First-principles data

According to r2SCAN meta-GGA, tetragonal Pd$_5$InP (P4/mmm) (remark: doubtful: it includes the strain energy of another functional's geometry) has a formation energy of -0.60 eV per atom.

According to DFT (PBE), cubic Hf$_3$TiO$_8$ (Pm-3m) has a harmonic average of the effective mass of holes over crystal directions of 0.670 m_e.